Formula, Space group, System, Method, Remark, Highest Γ-point phonon frequency [cm^-1]
CuCo2IO6, R3, -, CHGNet 0.3.0 (machine-learned potential), without LO-TO splitting, 694
Ni4 Pt3, R3, -, PET-OMat-S (machine-learned potential), without LO-TO splitting, 219
C28H24N2O4S4, P-1, external pressure of 1.5 GPa, rVV10, doubtful: the cell isn't fully relaxed; without LO-TO splitting, 3167
Au6 Ni1, R-3m, -, PET-OMat-S (machine-learned potential), without LO-TO splitting, 143
Ni2 Ti1, Fd-3m, -, PBEsol, without LO-TO splitting, 419
Eu4 In3 Mg1, R-3m, -, PET-OMat-S (machine-learned potential), without LO-TO splitting, 158
Li2Ba2AsBi, P-6m2, -, PET-OMat-S (machine-learned potential), without LO-TO splitting, 348
C7 Ge1 Sn8, P-4, -, PET-OMat-S (machine-learned potential), without LO-TO splitting, 1657